First-principles data

Within rev-vdW-DF2//r2SCAN+rVV10, the etch step (*O)3SiF + H2O(g) → (*O)2SiF(OH) + *OH (H2O breaking the Si-O back bond) on amorphous SiO2 with an areal fluorine density of 4.1 atoms/nm² (Si site with initial bond lengths Si-F 1.56 Å and Si-O 1.61, 1.62, 1.64 Å, breaking the 1.62 Å bond, 1.45 nm² cell) (remark: not checked against measurements; one patch of a glass that a learned potential made; one site of one small amorphous model; the surface is metastable, as it has a lower form) is found to have an adsorption energy E_ads before reaction (negative = exothermic) of -0.25 eV and a ΔE (separated reactants → product) of -0.96 eV.